Simulation summary

Compound  Symmetry  Method  Electron effective mass [m_e]
ordered GaSe0.75S0.25  #12  PBEsol+D3(BJ)  0.15
Mg6S5Se  #21  DFT-HSE06  0.26